First-principles data

LaSiGeNbO8 in I-4m2
functional: BLYP
energy of mixing ΔE_mix (reference states: LaSi2NbO8 and LaGe2NbO8, both in space group I-4m2): 11.90 meV per atom